Relaxed structures from a DFT study of the ligand transfer F* + Sn(acac)2 → acac* + SnF(acac), which hands acac to a top Al atom (originally bonded to 5 F) on α-AlF3(11-20)

They can include metastable forms and reference structures, such as a clean host or a free molecule. Learned potentials proposed many of the starting structures, and made any amorphous part.

A slab (Al32C10F96H14O4Sn), relaxed in r2SCAN+rVV10 with the first 20 atoms held:
157
Lattice="11.8504 0 0 4.3882 11.694 0 0 0 30" pbc="T T F"
F 0.965 1.328 6.005
F 8.915 1.521 6.021
F 5.028 4.251 6.005
F 12.96 4.435 6.013
F 9.062 7.156 6.022
F 5.164 7.356 6.008
F 13.143 10.1 6.006
F 9.213 10.267 6
F 6.961 2.878 6.901
F 11.018 5.801 6.902
F 15.077 8.724 6.902
F 7.287 11.648 6.902
Al 1.901 1.391 7.354
Al 7.961 1.445 7.357
Al 5.964 4.315 7.354
Al 12.016 4.366 7.356
Al 10.017 7.234 7.358
Al 4.225 7.288 7.354
Al 8.283 10.21 7.353
Al 14.081 10.161 7.354
F 12.884 2.877 7.973
F 5.095 5.802 7.971
F 9.152 8.725 7.973
F 13.209 11.649 7.974
F 6.492 0.774 8.133
F 3.362 2.06 8.146
F 10.553 3.685 8.138
F 7.424 4.993 8.145
F 2.764 6.609 8.128
F 11.488 7.922 8.104
F 6.822 9.535 8.148
F 15.541 10.84 8.141
F 12.603 5.258 8.748
F 13.494 9.265 8.744
F 1.311 0.504 8.763
F 8.541 2.329 8.768
F 5.379 3.423 8.759
F 9.442 6.344 8.761
F 4.805 8.177 8.76
F 8.867 11.107 8.756
F 3.074 4.336 9.222
F 7.123 7.267 9.248
F 11.174 10.194 9.205
F 10.852 1.413 9.253
Al 12.065 8.7 9.642
Al 3.955 2.854 9.671
Al 9.965 2.905 9.673
Al 8.023 5.786 9.679
Al 14.027 5.826 9.658
Al 6.219 8.742 9.684
Al 16.13 11.62 9.679
Al 10.295 11.675 9.659
F 4.933 1.417 10.127
F 8.987 4.338 10.132
F 13.044 7.264 10.11
F 5.255 10.187 10.135
F 10.652 8.087 10.533
F 7.303 0.603 10.591
F 2.567 2.234 10.619
F 11.367 3.514 10.591
F 6.615 5.159 10.588
F 3.571 6.427 10.595
F 7.621 9.387 10.594
F 14.73 10.995 10.594
F 13.412 4.955 11.106
F 12.673 9.571 11.095
F 0.529 0.762 11.172
F 9.342 2.069 11.168
F 4.585 3.687 11.164
F 8.653 6.631 11.153
F 5.582 7.899 11.163
F 9.671 10.844 11.154
F 11.007 5.795 11.545
F 6.969 2.881 11.62
F 15.064 8.701 11.586
F 7.306 11.674 11.667
Al 12.005 4.393 12.046
Al 1.919 1.409 12.097
Al 7.937 1.434 12.067
Al 5.994 4.325 12.058
Al 4.153 7.261 12.096
Al 10.102 7.263 12.053
Al 14.069 10.123 12.053
Al 8.272 10.205 12.061
F 12.871 2.887 12.51
F 5.099 5.795 12.513
F 9.167 8.729 12.484
F 13.214 11.647 12.501
F 11.527 7.858 12.906
F 6.526 0.89 13.026
F 10.614 3.786 13.024
F 7.41 4.895 12.997
F 6.858 9.638 13.004
F 15.496 10.709 12.992
F 3.278 2.014 13.1
F 2.78 6.674 13.052
F 12.594 5.247 13.468
F 9.498 6.426 13.543
F 13.485 9.3 13.496
F 1.314 0.604 13.633
F 8.519 2.228 13.613
F 5.437 3.538 13.602
F 4.798 8.087 13.585
F 8.836 10.969 13.611
F 10.853 1.404 13.815
F 7.158 7.276 13.785
F 11.214 10.252 13.811
F 3.056 4.336 13.915
Al 8.062 5.805 14.35
Al 4.012 2.919 14.44
Al 9.97 2.893 14.39
Al 6.241 8.731 14.37
Al 16.09 11.591 14.374
Al 10.276 11.652 14.382
Al 13.969 5.805 14.54
Al 12.006 8.721 14.473
F 4.884 1.393 14.804
F 9.029 4.363 14.832
F 5.263 10.179 14.841
F 12.996 7.277 14.921
F 10.565 8.253 15.235
O 3.534 6.377 15.548
F 7.229 5.775 15.785
F 7.02 8.722 15.834
F 15.248 11.525 15.8
F 10.635 2.776 15.898
O 13.179 4.87 15.893
F 12.721 9.604 15.86
F 10.925 11.643 15.903
F 3.641 3.13 16.041
C 3.588 6.366 16.837
H 10.168 6.255 16.942
C 13.441 4.966 17.138
H 5.68 6.613 17.057
H 4.769 8.109 17.12
H 8.703 7.197 17.345
C 4.76 7.062 17.437
C 2.64 5.746 17.644
H 11.553 4.193 17.729
C 9.697 6.905 17.679
Sn 13.379 9.264 17.835
H 12.902 3.107 17.947
O 11.836 7.843 17.944
C 10.57 8.091 17.913
H 5.786 0.817 18.043
C 12.593 4.151 18.049
C 9.994 9.342 18.142
H 8.917 9.4 18.069
H 4.749 7.023 18.524
C 10.677 10.51 18.467
O 11.962 10.623 18.535
H 9.603 6.338 18.61
H 2.783 5.776 18.714
C 5.54 0.063 18.794
H 8.852 11.6 18.81
H 12.699 4.454 19.088
H 5.875 0.442 19.761

A slab (Al32C10F96H14O4Sn), relaxed in r2SCAN+rVV10 with the first 20 atoms held:
157
Lattice="11.8504 0 0 4.3882 11.694 0 0 0 30" pbc="T T F"
F 0.965 1.328 6.005
F 8.915 1.521 6.021
F 5.028 4.251 6.005
F 12.96 4.435 6.013
F 9.062 7.156 6.022
F 5.164 7.356 6.008
F 13.143 10.1 6.006
F 9.213 10.267 6
F 6.961 2.878 6.901
F 11.018 5.801 6.902
F 15.077 8.724 6.902
F 7.287 11.648 6.902
Al 1.901 1.391 7.354
Al 7.961 1.445 7.357
Al 5.964 4.315 7.354
Al 12.016 4.366 7.356
Al 10.017 7.234 7.358
Al 4.225 7.288 7.354
Al 8.283 10.21 7.353
Al 14.081 10.161 7.354
F 12.881 2.876 7.974
F 5.094 5.803 7.972
F 9.156 8.726 7.972
F 13.212 11.648 7.973
F 6.49 0.754 8.106
F 3.367 2.064 8.12
F 10.556 3.693 8.142
F 7.425 4.994 8.134
F 2.761 6.616 8.133
F 11.482 7.908 8.138
F 6.824 9.535 8.152
F 15.538 10.839 8.159
F 5.375 3.416 8.742
F 12.595 5.264 8.75
F 1.324 0.498 8.76
F 8.553 2.331 8.762
F 9.43 6.352 8.768
F 4.806 8.18 8.76
F 13.491 9.271 8.759
F 8.87 11.101 8.753
F 3.057 4.337 9.197
F 7.119 7.267 9.249
F 11.178 10.174 9.228
F 10.872 1.425 9.252
Al 3.946 2.85 9.648
Al 10.299 11.673 9.646
Al 9.977 2.913 9.671
Al 8.002 5.774 9.672
Al 14.024 5.82 9.658
Al 6.22 8.744 9.686
Al 12.071 8.693 9.669
Al 16.151 11.636 9.692
F 4.941 1.416 10.11
F 8.986 4.341 10.127
F 13.046 7.26 10.126
F 5.257 10.187 10.144
F 7.343 0.597 10.519
F 2.563 2.228 10.586
F 11.359 3.528 10.62
F 6.594 5.167 10.583
F 3.56 6.441 10.598
F 10.672 8.068 10.598
F 7.626 9.373 10.601
F 14.743 11.01 10.607
F 4.556 3.715 11.098
F 13.398 4.966 11.113
F 9.683 10.825 11.137
F 0.562 0.777 11.175
F 9.369 2.066 11.154
F 8.62 6.609 11.167
F 5.574 7.901 11.165
F 12.691 9.54 11.158
F 6.991 2.899 11.511
F 10.98 5.78 11.622
F 15.049 8.715 11.647
F 7.318 11.662 11.639
Al 7.93 1.457 12
Al 5.95 4.28 12.041
Al 1.984 1.428 12.113
Al 12.019 4.378 12.088
Al 10.032 7.225 12.068
Al 4.16 7.253 12.101
Al 8.28 10.218 12.061
Al 14.096 10.171 12.069
F 12.909 2.895 12.522
F 5.083 5.778 12.514
F 9.144 8.714 12.499
F 13.192 11.663 12.485
F 6.463 0.889 12.834
F 3.381 2.014 13.029
F 7.368 4.862 12.99
F 11.428 7.787 13.03
F 6.877 9.633 13.014
F 15.498 10.751 13.024
F 10.636 3.791 13.099
F 2.781 6.68 13.063
F 5.397 3.389 13.462
F 12.635 5.244 13.498
F 1.347 0.598 13.604
F 8.487 2.239 13.553
F 9.418 6.459 13.62
F 4.787 8.102 13.582
F 13.507 9.415 13.616
F 8.874 10.992 13.594
F 11.138 10.153 13.661
F 10.859 1.426 13.839
F 7.088 7.235 13.808
F 3.154 4.382 14.059
Al 5.999 0 14.26
Al 9.909 2.867 14.41
Al 7.961 5.754 14.365
Al 6.228 8.741 14.371
Al 12.054 8.741 14.371
Al 16.146 11.641 14.394
Al 3.997 2.841 14.576
Al 14.01 5.817 14.562
F 8.964 4.351 14.835
F 5.278 10.186 14.844
F 5.005 1.312 14.902
F 12.991 7.328 14.894
F 7.227 0.171 15.37
F 2.718 2.275 15.529
O 3.474 6.569 15.597
F 7.109 5.703 15.804
F 7.052 8.713 15.811
F 11.268 8.929 15.82
F 15.344 11.58 15.84
F 4.913 3.704 15.86
O 13.24 4.895 15.927
F 10.44 2.708 15.966
C 3.504 6.573 16.882
H 5.476 7.35 17.106
H 9.035 0.967 17.178
C 13.578 4.884 17.155
H 4.193 8.547 17.19
H 2.782 0.65 17.288
C 4.47 7.532 17.492
O 7.145 2.599 17.647
H 1.441 2.913 17.74
C 2.717 5.738 17.676
H 11.82 3.862 17.764
Sn 5.667 4.083 17.81
H 12.583 11.216 17.801
C 8.335 0.593 17.923
C 7.043 1.331 17.852
C 5.83 0.654 18.031
C 12.881 3.891 18.011
H 10.262 11.268 18.033
C 3.345 0.4 18.193
C 4.577 1.242 18.184
H 7.953 11.029 18.2
O 4.367 2.508 18.331
H 4.483 7.474 18.578
H 2.856 5.767 18.748
H 8.775 0.787 18.907
H 2.716 0.664 19.045
H 13.043 4.065 19.072

A slab (Al32C5F95H7O2), relaxed in r2SCAN+rVV10 with the first 20 atoms held:
141
Lattice="11.8504 0 0 4.3882 11.694 0 0 0 30" pbc="T T F"
F 0.965 1.328 6.005
F 8.915 1.521 6.021
F 5.028 4.251 6.005
F 12.96 4.435 6.013
F 9.062 7.156 6.022
F 5.164 7.356 6.008
F 13.143 10.1 6.006
F 9.213 10.267 6
F 6.961 2.878 6.901
F 11.018 5.801 6.902
F 15.077 8.724 6.902
F 7.287 11.648 6.902
Al 1.901 1.391 7.354
Al 7.961 1.445 7.357
Al 5.964 4.315 7.354
Al 12.016 4.366 7.356
Al 10.017 7.234 7.358
Al 4.225 7.288 7.354
Al 8.283 10.21 7.353
Al 14.081 10.161 7.354
F 12.883 2.877 7.973
F 5.096 5.802 7.972
F 9.154 8.725 7.973
F 13.211 11.648 7.973
F 6.493 0.764 8.123
F 3.363 2.061 8.145
F 10.554 3.689 8.137
F 7.428 4.997 8.126
F 2.764 6.61 8.129
F 11.486 7.917 8.119
F 6.823 9.537 8.149
F 15.543 10.842 8.137
F 12.605 5.26 8.746
F 1.317 0.503 8.763
F 8.546 2.331 8.764
F 5.38 3.422 8.758
F 9.437 6.349 8.765
F 4.806 8.181 8.757
F 13.494 9.27 8.756
F 8.873 11.104 8.754
F 10.859 1.418 9.247
F 3.074 4.334 9.223
F 7.119 7.268 9.242
F 11.181 10.185 9.224
Al 3.956 2.851 9.67
Al 9.971 2.91 9.67
Al 8.008 5.778 9.662
Al 14.029 5.824 9.659
Al 6.22 8.745 9.684
Al 12.069 8.694 9.656
Al 16.135 11.626 9.675
Al 10.299 11.673 9.657
F 4.939 1.415 10.123
F 8.983 4.341 10.124
F 13.044 7.26 10.117
F 5.253 10.189 10.135
F 7.323 0.601 10.562
F 2.572 2.23 10.62
F 11.368 3.519 10.597
F 6.598 5.153 10.564
F 3.571 6.433 10.591
F 10.656 8.074 10.557
F 7.623 9.385 10.597
F 14.727 10.993 10.578
F 13.403 4.961 11.104
F 12.679 9.543 11.143
F 9.673 10.837 11.148
F 0.535 0.768 11.169
F 9.352 2.073 11.158
F 4.579 3.683 11.162
F 8.618 6.619 11.153
F 5.575 7.904 11.158
F 6.97 2.882 11.583
F 10.979 5.783 11.563
F 15.039 8.696 11.617
F 7.311 11.673 11.663
Al 7.941 1.444 12.043
Al 5.993 4.317 12.048
Al 10.045 7.231 12.042
Al 1.928 1.409 12.103
Al 12.01 4.391 12.063
Al 4.16 7.256 12.099
Al 8.274 10.211 12.069
Al 14.09 10.15 12.053
F 12.891 2.894 12.515
F 5.107 5.79 12.505
F 9.163 8.72 12.485
F 13.222 11.656 12.485
F 6.515 0.872 12.948
F 11.481 7.794 12.939
F 10.62 3.796 13.039
F 7.426 4.89 12.955
F 2.789 6.661 13.044
F 6.862 9.642 13.002
F 15.526 10.724 12.957
F 3.305 1.989 13.103
F 12.612 5.268 13.467
F 1.321 0.611 13.631
F 8.509 2.232 13.587
F 5.456 3.517 13.59
F 9.466 6.465 13.59
F 4.789 8.099 13.575
F 13.51 9.399 13.594
F 8.868 10.968 13.613
F 11.201 10.187 13.691
F 10.855 1.414 13.781
F 7.127 7.262 13.761
F 3.095 4.327 13.921
Al 12.039 8.696 14.342
Al 10.346 11.649 14.343
Al 4.038 2.886 14.448
Al 9.957 2.886 14.391
Al 8.008 5.783 14.352
Al 6.232 8.735 14.369
Al 16.089 11.602 14.365
Al 14.006 5.798 14.554
F 4.958 1.367 14.818
F 9.004 4.359 14.824
F 5.259 10.187 14.834
F 13.057 7.348 14.883
O 3.548 6.397 15.551
F 11.008 8.644 15.633
F 6.91 0 15.688
F 7.098 5.712 15.73
F 15.168 11.501 15.726
F 7.077 8.735 15.786
F 10.652 2.772 15.879
O 13.195 4.884 15.882
F 3.578 3.036 16.025
C 3.59 6.392 16.846
C 13.486 4.93 17.131
H 5.655 6.826 17.053
H 4.594 8.226 17.161
C 4.7 7.175 17.45
C 2.68 5.706 17.642
H 12.897 3.034 17.806
H 11.599 4.201 17.774
C 12.654 4.079 18.02
H 4.708 7.111 18.535
H 2.824 5.727 18.711
H 12.837 4.281 19.072
